First-principles data

- Ag₄Cu₃ (space group R3̄m, No. 166), neutral Ag vacancy (next to 9 Ag and 3 Cu), 28-atom supercell, Ag-rich conditions: MACE-MPA-0 (machine-learned potential) formation energy E_f 0.68 eV